Computed values

Formula, Symmetry, Case, Theory, Remark, Result
Sn2Ge3S2Se3, Cm, "Pb_Ge defect (site 1 of 3), 1 out of 9", PBEsol, -, lattice constant a 7.045 Å; unit-cell edge length b 3.984 Å; lattice parameter c 16.52 Å; mean dopant-site bond length (CN = 6) 2.945 Å; change in average atomic volume 2.229 %
CaMg2MnSe4, Fmmm, "P substituting for Se (next to 1 Ca, 4 Mg and 1 Mn), 1 in 16", LDA, doubtful: it includes the strain energy of another functional's geometry, energy of substitution 1.80 eV
ordered Cs0.5K0.5C, Pnma, "(010) facet, 11.7 Å thin film", rev-vdW-DF2, -, electron affinity χ 1.31 eV
TaNi3, P6_3/mmc, "(0001) facet, 8.5 Å thin film", PBEsol, -, specific surface energy 2.48 J m-2
Nb3Mo13, Pm-3m, -, PBEsol, -, polycrystalline P-wave velocity 6.503 km s⁻¹; transverse sound velocity v_t of the polycrystalline aggregate 3.495 km s⁻¹; θ_D from elastic constants 464.3 K
cubic chromium(III) nitride, -, "Hf_Cr defect, doped with 25% hafnium", WC, not the ground state, electronic density of states near the Fermi level (within about 0.4 eV) 0.565 states/eV per atom; spin polarization around the Fermi energy 52.70 %; net spin magnetisation per cell 8.093 Bohr magnetons; highest spin magnetic moment among all atomic sites 2.372 Bohr magnetons
CuAu-type copper indium disulfide, -, "Ta_In defect, 1 out of 8", rMS-RPBEl, doubtful: it includes the strain energy of another functional's geometry, energy of substitution 1.08 eV
Ca3CrN3, Cmcm, -, r2SCAN, -, electronic density of states near the Fermi level (within about 0.4 eV) 0.134 states/eV per atom; spin polarization around the Fermi energy 63.88 %
CsK2At3, P-3m1, "(11-20) surface, 10.4 Å film", PET-MAD-S 1.6+D3(BJ) (machine-learned potential), -, specific surface energy 0.21 J m-2
PdNiIn3, P-3m1, "(11-20) facet, 4.4 Å thin film", r2SCAN, doubtful, electronic density of states near the Fermi level (within about 0.2 eV) 0.507 states/eV per atom
TiCu2, P6_3/mmc, "Zn_Cu defect (site 1 of 2), 1 out of 24", SevenNet-0 (machine-learned potential), -, energy of substitution -0.17 eV
SrAgZn2In, Imm2, "(100) facet, 8.6 Å thin film", PBEsol, -, calculated bandgap energy 0.00 eV
ordered Hf0.5Zr0.5Se3, P-1, -, r2SCAN+D3(BJ), -, atomic volume 23.8 Å^3/atom
BNbO4, F-43m, "(110) facet, 8.1 Å thin film", LDA, doubtful: it includes the strain energy of another functional's geometry, specific surface energy 2.33 J m-2
Ca2Pd4AgSb3, P-4m2, -, r2SCAN+SOC, -, electronic density of states near the Fermi level (within about 0.4 eV) 0.416 states/eV per atom
TaMo2Se6, Cm, "sheet, 1 layer", vdW-DF2, -, WF 5.63 eV